DFT results

At the harmonic transition-state theory on rev-vdW-DF2 level, the reaction Ta((CH3)3CN)(N(CH3)2)* → Ta(N(CH3)2)* + (CH3)3CN* on Si-terminated TaSi2(10-12) (remark: this method missed its lab check on barriers) shows a log10(k_f/s⁻¹) at 200 °C of -3.4, a log10(k_f/s⁻¹) at 300 °C of -0.5, a log10(k_f/s⁻¹) at 400 °C of 1.5 and a log10 of the site-normalized backward rate constant in s⁻¹ at unit coverages, 300 °C of 2.4.
At the harmonic transition-state theory on rev-vdW-DF2 level, the reaction CH3CH(CH3)NCHCH3* → CH3CH(CH3)NCCH3* + H* on Al/Ni-terminated NiAl(110) (remark: this method missed its lab check on barriers) shows a log10(k_f/s⁻¹) at 200 °C of 7.1, a log10(k_f/s⁻¹) at 300 °C of 7.9, a log10(k_f/s⁻¹) at 400 °C of 8.5, a log10 of the site-normalized backward rate constant in s⁻¹ at unit coverages, 300 °C of 5.8 and a log10 of the reaction probability per gas-surface collision at 300 °C of -1.3.
At the harmonic transition-state theory on RPBE//rev-vdW-DF2 level, the reaction RhH(PF3)4* + H* → Rh(PF3)4* + H2* on Si-terminated MnP-type RhSi(011) (axes b < a < c) shows a common logarithm of the rate constant of the forward reaction in s⁻¹ per site, at 200 °C and unit coverages of 0.7, a common logarithm of the rate constant of the forward reaction in s⁻¹ per site, at 300 °C and unit coverages of 2.6, a common logarithm of the rate constant of the forward reaction in s⁻¹ per site, at 400 °C and unit coverages of 4.0 and a log10 of the site-normalized backward rate constant in s⁻¹ at unit coverages, 300 °C of 8.3.
At the harmonic transition-state theory on RPBE//rev-vdW-DF2 level, the reaction SiH2N(C(CH3)(NCH3))(CH3)* → Me-amd* + SiH2* on Sc/Si-terminated ScSi(010) (axes c < a < b) (Me-amd: N,N'-dimethylacetamidinate) (remark: the program warned about an electronic state) shows a log10(k_f/s⁻¹) at 200 °C of 12.2, a log10(k_f/s⁻¹) at 300 °C of 12.3, a log10(k_f/s⁻¹) at 400 °C of 12.4 and a log10 of the site-normalized backward rate constant in s⁻¹ at unit coverages, 300 °C of 1.8.
At the harmonic transition-state theory on RPBE//rev-vdW-DF2 level, surface decomposition of SiCl3CH3* to SiCl2CH3* + Cl* on the Si termination of NbSi2(10-12) (remark: the reactant is unbound in this method, so this means little) shows a log10(k_f/s⁻¹) at 200 °C of 3.0, a log10(k_f/s⁻¹) at 300 °C of 4.6 and a log10(k_f/s⁻¹) at 400 °C of 5.7.
According to harmonic transition-state theory on RPBE//rev-vdW-DF2, the decomposition of adsorbed TaNF2 to adsorbed TaNF and adsorbed F on the nitrogen-terminated (10-11) face of ε-TaN has a log10(k_f/s⁻¹) at 200 °C of 6.9, a log10(k_f/s⁻¹) at 300 °C of 8.0, a log10(k_f/s⁻¹) at 400 °C of 8.7 and a log10 of the site-normalized backward rate constant in s⁻¹ at unit coverages, 300 °C of 4.9.
At the harmonic transition-state theory on rev-vdW-DF2 level, scission of surface-bound Rh(C2H4)2 into surface-bound Rh(C2H4) and C2H4 on Rh(211) (remark: this method missed its lab check on barriers; a pose with a barely broken bond is lower; the barrier may be too low, as DFT didn't follow the whole path; an earlier saddle may be higher) shows a log10(k_f/s⁻¹) at 200 °C of 8.5, a log10(k_f/s⁻¹) at 300 °C of 9.2 and a log10(k_f/s⁻¹) at 400 °C of 9.7.
According to harmonic transition-state theory on optB88-vdW//rev-vdW-DF2, H2O* + I* → HI* + OH* on Ru(0001) (remark: the same calculation in rev-vdW-DF2 missed its lab check on barriers) has a common logarithm of the rate constant of the forward reaction in s⁻¹ per site, at 200 °C and unit coverages of -5.8, a common logarithm of the rate constant of the forward reaction in s⁻¹ per site, at 300 °C and unit coverages of -2.7, a common logarithm of the rate constant of the forward reaction in s⁻¹ per site, at 400 °C and unit coverages of -0.5 and a log10 of the site-normalized backward rate constant in s⁻¹ at unit coverages, 300 °C of 12.4.
At the harmonic transition-state theory on RPBE//rev-vdW-DF2 level, the reaction SiClCH2CHCH2* → SiCH2CHCH2* + Cl* on Ni/Si-terminated NiSi(111) (remark: the surface itself rearranges) shows a log10(k_f/s⁻¹) at 200 °C of 9.0, a log10(k_f/s⁻¹) at 300 °C of 9.7 and a log10(k_f/s⁻¹) at 400 °C of 10.1.
According to harmonic transition-state theory on optB88-vdW//rev-vdW-DF2, the reaction MoH2(Cp)* → MoH(Cp)* + H* on Si-terminated Mo3Si(110) (remark: the same calculation in rev-vdW-DF2 missed its lab check on barriers) has a log10(k_f/s⁻¹) at 200 °C of 11.9, a log10(k_f/s⁻¹) at 300 °C of 12.1, a log10(k_f/s⁻¹) at 400 °C of 12.2 and a log10 of the site-normalized backward rate constant in s⁻¹ at unit coverages, 300 °C of 12.2.
At the harmonic transition-state theory on optB88-vdW//rev-vdW-DF2 level, the reaction SiH3CH3* → SiH2CH3* + H* on Si-terminated C49-TiSi2(021) (axes a < c < b) (remark: the same calculation in rev-vdW-DF2 missed its lab check on barriers; DFT didn't follow the whole path) shows a log10(k_f/s⁻¹) at 200 °C of 10.6, a log10(k_f/s⁻¹) at 300 °C of 10.8, a log10(k_f/s⁻¹) at 400 °C of 10.9, a log10 of the site-normalized backward rate constant in s⁻¹ at unit coverages, 300 °C of 2.4 and a log10 of the reaction probability per gas-surface collision at 300 °C of -2.0.
According to harmonic transition-state theory on r2SCAN+rVV10//rev-vdW-DF2, *MoO(NH2)Cl3 + *H → *MoO(NH2)Cl2 + *HCl over Mo/N-terminated β-phase Mo2N(001) (remark: the same calculation in rev-vdW-DF2 missed its lab check on barriers; close to its periodic image, so may depend on the cell's size; probably too high; only an estimate, as no saddle converged) has a common logarithm of the rate constant of the forward reaction in s⁻¹ per site, at 200 °C and unit coverages of -0.8, a common logarithm of the rate constant of the forward reaction in s⁻¹ per site, at 300 °C and unit coverages of 1.9, a common logarithm of the rate constant of the forward reaction in s⁻¹ per site, at 400 °C and unit coverages of 3.8 and a log10 of the site-normalized backward rate constant in s⁻¹ at unit coverages, 300 °C of 11.9.